Computed values

rMS-RPBEl run on Sn6CuTeSe (P-6) (remark: doubtful: it includes the strain energy of another functional's geometry) finished: energy of formation = 0.04 eV/atom
DFT (PBEsol) run on hexagonal plutonium monosulfide (P6_3/mmc, hexagonal), started as NiAs type finished: energy of formation = -1.73 eV/atom; vs experiment: PuS (Fm-3m): formation enthalpy = -105 kcal/mol (298 K)
TM run on rhombohedral CuGaSTe (R3m, rhombohedral) (remark: doubtful: it includes the strain energy of another functional's geometry) finished: energy of formation = -0.20 eV/atom
MACE-MPA-0 (machine-learned potential) run on tetragonal Ca2SnMg2Se5 (I4mm, tetragonal) finished: energy of formation = -1.35 eV/atom
DFT (PBEsol) run on corundum-type V2O3 (R-3c) (remark: doubtful) finished: energy of formation = -2.40 eV/atom; vs experiment: formation enthalpy = -1210 kJ/mol (298 K)
DFT (PBEsol) run on trigonal ordered Na0.5Li0.5NbS2 (P-3m1, trigonal) finished: energy of formation = -1.37 eV/atom
DFT (r2SCAN) run on hexagonal Mn5Ru (P-62m, hexagonal) finished: energy of formation = 0.45 eV/atom
PET-OMat-S (machine-learned potential) run on orthorhombic Ca2Pt2Hg (Immm, orthorhombic) finished: energy of formation = -0.81 eV/atom
AM05 run on Mn2Pd3Ag4Au2 (C2/m), spins ferromagnetic (remark: doubtful: it includes the strain energy of another functional's geometry) finished: energy of formation = -0.05 eV/atom
DFT (PBEsol) run on rhombohedral Co3Ga2Sn2 (R-3m, rhombohedral) finished: energy of formation = -0.14 eV/atom
DFT (PBEsol) run on hexagonal YPo (P6_3/mmc, hexagonal) finished: energy of formation = -0.98 eV/atom
DFT-LDA run on hexagonal Os2B3 (P6_3/mmc, hexagonal) finished: energy of formation = -0.26 eV/atom
r²SCAN+SOC run on tetragonal YGaSnSi (P4/mmm, tetragonal) finished: energy of formation = -0.38 eV/atom
rSCAN run on tetragonal HfVSb (I4/mmm, tetragonal) finished: energy of formation = -0.41 eV/atom
r²SCAN+D3(BJ) run on trigonal Al6Se5S (P3m1, trigonal) finished: energy of formation = -0.85 eV/atom
LAK run on Cu4AuIn (C2/m) (remark: doubtful: it includes the strain energy of another functional's geometry) finished: energy of formation = 0.01 eV/atom